DFT results

Sr2CoAl in R3m; DFT-PBEsol (remark: without LO-TO splitting); highest Γ-point phonon frequency 315 1/cm
cubic FeMo$_{3}$ in Pm$\bar{3}$n, no. 223; DFT-PBEsol (remark: without LO-TO splitting); highest Γ-point phonon frequency 314 1/cm
monoclinic Ni$_{3}$PdZr$_{2}$HfP$_{4}$ in Pm, no. 6; SevenNet-l3i5 (machine-learned potential) (remark: without LO-TO splitting); highest Γ-point phonon frequency 382 1/cm
orthorhombic NiNb in Pmma, no. 51; DFT-PBEsol (remark: without LO-TO splitting); highest Γ-point phonon frequency 251 1/cm
FeAl4 in I4/m; PET-OMat-S (machine-learned potential) (remark: without LO-TO splitting); highest Γ-point phonon frequency 389 1/cm
monoclinic In$_{4}$Cs$_{4}$Po$_{3}$Te in Cm, no. 8; PET-MAD-S 1.6 (machine-learned potential) (remark: without LO-TO splitting); highest Γ-point phonon frequency 152 1/cm
tetragonal Mn$_{3}$SiTe$_{4}$ in I$\bar{4}$2m, no. 121; PET-OMat-S (machine-learned potential) (remark: not the ground state; without LO-TO splitting); highest Γ-point phonon frequency 251 1/cm
tetragonal Al$_{8}$Cu in I4/mmm, no. 139; HSE12s (remark: without LO-TO splitting); highest Γ-point phonon frequency 310 1/cm
hexagonal GaRuMg$_{2}$ in P6$_{3}$/mmc, no. 194; PET-OMAD-S (machine-learned potential) (remark: without LO-TO splitting); highest Γ-point phonon frequency 307 1/cm
Ag3LaAs2 in P-3m1; DFT-PBEsol (remark: without LO-TO splitting); highest Γ-point phonon frequency 172 1/cm
Co2NiGe in P4/mmm; DFT-PBEsol (remark: doubtful: it relaxed to a cell whose proportions differ from the given one's by over 8%; without LO-TO splitting); highest Γ-point phonon frequency 304 1/cm
hexagonal BiLiO$_{2}$ in P6$_{3}$/mmc, no. 194; DFT-PBEsol (remark: without LO-TO splitting); highest Γ-point phonon frequency 858 1/cm